Simulation summary

r2SCAN meta-GGA run on orthorhombic Cu2Ni2PdSc [Imm2] finished: mean Cu–neighbor distance (6 nearest neighbors) = 2.397 angstrom
r2SCAN meta-GGA run on orthorhombic CdCu2MgO4 [Cmmm] (remark: doubtful: the cell's symmetry or starting geometry may have kept it from a lower structure) finished: mean Cu–neighbor distance (6 nearest neighbors) = 2.171 angstrom